amorphous SiO2 with 4.1 OH per nm², etch step (*O)Si(OH)3 + H2O(g) + H2O(g) → *OH + H2O(g) + Si(OH)4(g) (H2O breaking the last Si-O back bond, with a second H2O as the proton's relay; once the site has reacted with 2 H2O), at the Si that starts bonded to O at 1.61, O at 1.61, O at 1.63 and O at 1.65 Å, whose 1.63 Å bond breaks, 1.45 nm² cell | transition-state theory on HSE06-D3(BJ)//r²SCAN+rVV10 (remark: r2SCAN+rVV10 missed its lab check on barriers; a higher saddle may lie on the way; one patch of a glass that a learned potential made; one site of one small amorphous model; the products lie above the transition state; the surface is metastable, as it has a lower form) | log10 of the rate constant in s⁻¹ for reaction from the adsorbed state at 25 °C -17.3 | log10 of the rate constant in s⁻¹ for reaction from the adsorbed state at 250 °C -5.6 | log10 of the rate constant in s⁻¹ for reaction from the adsorbed state at 600 °C 0.6
Si(110), with one H on each top Si atom, etch step (*Si)(*SiH)2SiH + H2O(g) + H2O(g) → (*Si)(*SiH)SiH(OH) + *SiH2 + H2O(g) (H2O breaking the Si-Si chain bond, with a second H2O as the proton's relay), 1.25 nm² cell | transition-state theory on HSE06-D3(BJ)//r²SCAN+rVV10 with a ωB97M-V cluster correction (remark: r2SCAN+rVV10 missed its lab check on barriers; a lower path may exist) | log10 of the rate constant in s⁻¹ for reaction from the adsorbed state at 25 °C -24.1 | log10 of the rate constant in s⁻¹ for reaction from the adsorbed state at 250 °C -10.0 | log10 of the rate constant in s⁻¹ for reaction from the adsorbed state at 600 °C -2.7
clean Si0.5Ge0.5(001)-2×1, strained to the lattice of Si (−2.0%), reaction Ge (adatom) + Si (top layer) → Ge (top layer) + Si (adatom) (an adatom's exchange into the top layer), 2.36 nm² cell | transition-state theory on HSE06-D3(BJ)//r²SCAN+rVV10 (remark: not checked against measurements; one random arrangement of the alloy) | log₁₀ of the first-order rate constant for barrier crossing at 400 °C, in s⁻¹ 3.5 | log₁₀ of the first-order rate constant for barrier crossing at 600 °C, in s⁻¹ 5.7 | log₁₀ of the first-order rate constant for barrier crossing at 800 °C, in s⁻¹ 7.1 | log₁₀ of the first-order rate constant for barrier crossing at 1000 °C, in s⁻¹ 8.0